DFT results

- CHCHCCH* + O* → CHCCHC* + OH* on Rh(100): rev-vdW-DF2 TS C···H distance (bond cleavage) 1.40 Å, d<sub>TS</sub>(H-O), forming bond 1.32 Å, abs(ν<sub>imag</sub>) at the TS, rigid slab 1714 cm^-1, total net Bader charge of the adsorbed species in the TS geometry -1.15 e, zero-point energy correction to the forward activation energy -0.14 eV
- reaction tmm* → CH2C(CH)CH2* + H* on Al/Cu-terminated η2-CuAl(001) (axes b < c < a), tmm: trimethylenemethane: rev-vdW-DF2 TS C···H distance (bond cleavage) 1.94 Å, abs(ν<sub>imag</sub>) at the TS, rigid slab 834 cm^-1, total net Bader charge of the adsorbed species in the TS geometry -1.72 e, zero-point energy correction to the forward activation energy -0.18 eV
- the reaction Sc(N(CH3)2)3* → Sc(CH3NCH2)(N(CH3)2)2* + H* on Al/Sc-terminated Al3Sc(111) precovered with 3.4 CH3CH(CH2)CH3 per nm², 2.03 nm² cell: rev-vdW-DF2 TS C···H distance (bond cleavage) 1.79 Å, abs(ν<sub>imag</sub>) at the TS, rigid slab 633 cm^-1, total net Bader charge of the adsorbed species in the TS geometry -0.59 e, zero-point energy correction to the forward activation energy -0.11 eV
- the reaction cyclo[C(CHC)CHCHCHCH]* → cyclo[C(CC)CHCHCHCH]* + H* on Al/Ru-terminated RuAl(110): rev-vdW-DF2 TS C···H distance (bond cleavage) 1.67 Å, abs(ν<sub>imag</sub>) at the TS, rigid slab 857 cm^-1, total net Bader charge of the adsorbed species in the TS geometry -1.41 e, zero-point energy correction to the forward activation energy -0.14 eV
- loss of one H atom from adsorbed CH<sub>3</sub>OH to the Mo(321) surface, leaving CH<sub>2</sub>OH* and H*, at a bromine precoverage of 6.3 atoms per nm², lateral cell area: 1.11 nm²: rev-vdW-DF2 (remark: the layer rearranges into a higher form than its reference, and a lower one may exist) TS C···H distance (bond cleavage) 1.52 Å, abs(ν<sub>imag</sub>) at the TS, rigid slab 961 cm^-1, total net Bader charge of the adsorbed species in the TS geometry -0.19 e, zero-point energy correction to the forward activation energy -0.15 eV
- dissociation of adsorbed CH<sub>3</sub>CH<sub>2</sub>I into CH<sub>3</sub>CHI* and H* on Ru(0001) bearing 1.3 1,5-cyclooctadiene per nm², 1.59 nm² cell, cod: 1,5-cyclooctadiene: rev-vdW-DF2 (remark: a lower path, on which other bonds change too, may exist; a reactant or product has no intact minimum; further bonds break past the saddle) TS C···H distance (bond cleavage) 1.43 Å, abs(ν<sub>imag</sub>) at the TS, rigid slab 882 cm^-1, total net Bader charge of the adsorbed species in the TS geometry -0.13 e, zero-point energy correction to the forward activation energy -0.15 eV
- surface dissociation step CH<sub>2</sub>N* + * → HCN* + H* on Co/Si-terminated CoSi<sub>2</sub>(110): rev-vdW-DF2 TS C···H distance (bond cleavage) 1.62 Å, abs(ν<sub>imag</sub>) at the TS, rigid slab 702 cm^-1, total net Bader charge of the adsorbed species in the TS geometry -1.03 e, zero-point energy correction to the forward activation energy -0.16 eV
- reaction Ir(MeCp)(chd)* → Ir(cyclo[CH2CHCHCHCHCH])(MeCp)* + H* on Ir(211) precovered with 5.5 H per nm², 1.82 nm² cell, chd: 1,3-cyclohexadiene: rev-vdW-DF2 TS C···H distance (bond cleavage) 1.16 Å, abs(ν<sub>imag</sub>) at the TS, rigid slab 160 cm^-1, total net Bader charge of the adsorbed species in the TS geometry -0.15 e, zero-point energy correction to the forward activation energy -0.07 eV
- reaction Ni(EtCp)2* → Ni(cyclo[C(CHCH3)CHCHCHCH])(EtCp)* + H* on Ni/Si-terminated NiSi(111) precovered with 3.9 I per nm², lateral cell area: 1.54 nm²: rev-vdW-DF2 (remark: the layer rearranges into a higher form than its reference, and a lower one may exist) TS C···H distance (bond cleavage) 1.69 Å, abs(ν<sub>imag</sub>) at the TS, rigid slab 582 cm^-1, total net Bader charge of the adsorbed species in the TS geometry -0.66 e, zero-point energy correction to the forward activation energy -0.16 eV
- the reaction Ti(CH3)Cl3* → Ti(CH2)Cl3* + H* on Al-terminated Al3Ti(110) precovered with 10.0 Cl per nm², 1.4 nm² cell: rev-vdW-DF2 (remark: the layer has a lower arrangement that the search missed; the surface itself rearranges; the layer rearranges into a higher form than its reference, and a lower one may exist; may include a further rebuilding of the surface; a lower path may have been missed) TS C···H distance (bond cleavage) 1.53 Å, abs(ν<sub>imag</sub>) at the TS, rigid slab 1280 cm^-1, total net Bader charge of the adsorbed species in the TS geometry -0.85 e, zero-point energy correction to the forward activation energy -0.12 eV
- reaction ZrCp2Cl2* → Zr(cyclo[CCHCHCHCH])CpCl2* + H* on Si-terminated ZrSi2(021) (axes c < a < b): rev-vdW-DF2 (remark: the barrier may be far too high, as the path may not begin at the reactant's lowest pose) TS C···H distance (bond cleavage) 1.31 Å, abs(ν<sub>imag</sub>) at the TS, rigid slab 46 cm^-1, total net Bader charge of the adsorbed species in the TS geometry -0.98 e, zero-point energy correction to the forward activation energy -0.19 eV
- CH<sub>3</sub>CHCHC* → CH<sub>2</sub>CHCHC* + H* on the Al-terminated Ni<sub>2</sub>Al<sub>3</sub>(10-11) surface: rev-vdW-DF2 TS C···H distance (bond cleavage) 1.66 Å, abs(ν<sub>imag</sub>) at the TS, rigid slab 968 cm^-1, total net Bader charge of the adsorbed species in the TS geometry -2.79 e, zero-point energy correction to the forward activation energy -0.17 eV
- reaction Ti(N(CH3)2)3(Cp)* → Ti(CH3NCH2)(N(CH3)2)2(Cp)* + H* on Si-terminated C54-TiSi2(111) precovered with 17.6 Ti per nm², lateral cell area: 1.82 nm²: rev-vdW-DF2 (remark: the program warned about an electronic state) TS C···H distance (bond cleavage) 1.46 Å, abs(ν<sub>imag</sub>) at the TS, rigid slab 959 cm^-1, zero-point energy correction to the forward activation energy -0.15 eV
- reaction CH<sub>2</sub>CHCH<sub>2</sub>* → CH<sub>2</sub>CHCH* + H* on Ni-terminated δ-Ni<sub>2</sub>Si(100) (axes b < a < c) precovered with 11.5 Si per nm², lateral cell area: 1.05 nm²: rev-vdW-DF2 (remark: the barrier may be too high, as the path starts above the reactants' lowest state; the surface itself rearranges) TS C···H distance (bond cleavage) 1.32 Å, abs(ν<sub>imag</sub>) at the TS, rigid slab 685 cm^-1, total net Bader charge of the adsorbed species in the TS geometry -1.11 e, zero-point energy correction to the forward activation energy -0.19 eV
- dissociation of adsorbed CCHCH<sub>2</sub>CHCCHCH<sub>2</sub>CO into adsorbed CCHCH<sub>2</sub>CHCCHCHCO and H on Pt(111): rev-vdW-DF2 TS C···H distance (bond cleavage) 1.51 Å, abs(ν<sub>imag</sub>) at the TS, rigid slab 788 cm^-1, total net Bader charge of the adsorbed species in the TS geometry -0.20 e, zero-point energy correction to the forward activation energy -0.16 eV
- CH<sub>3</sub>CH(CH<sub>3</sub>)CH<sub>3</sub>* → CH<sub>3</sub>CH(CH<sub>2</sub>)CH<sub>3</sub>* + H* on D0₂₃-ZrAl<sub>3</sub>(110), Al-terminated: rev-vdW-DF2 TS C···H distance (bond cleavage) 1.61 Å, abs(ν<sub>imag</sub>) at the TS, rigid slab 1227 cm^-1, total net Bader charge of the adsorbed species in the TS geometry -0.91 e, zero-point energy correction to the forward activation energy -0.18 eV
- the reaction Pt(CH3)3(Cp)* → Pt(cyclo[CCHCHCHCH])(CH3)3* + H* on Si-terminated PtSi(011) (axes b < a < c) precovered with 2.5 H per nm², 1.58 nm² cell: rev-vdW-DF2 TS C···H distance (bond cleavage) 1.49 Å, abs(ν<sub>imag</sub>) at the TS, rigid slab 1109 cm^-1, total net Bader charge of the adsorbed species in the TS geometry -0.28 e, zero-point energy correction to the forward activation energy -0.17 eV
- reaction dmap* → CH3N(CH2)CH2CH(CH3)O* + H* on Al/Cu-terminated θ-CuAl2(101), dmap: 1-dimethylamino-2-propoxide: rev-vdW-DF2 TS C···H distance (bond cleavage) 1.64 Å, abs(ν<sub>imag</sub>) at the TS, rigid slab 1105 cm^-1, total net Bader charge of the adsorbed species in the TS geometry -1.46 e, zero-point energy correction to the forward activation energy -0.19 eV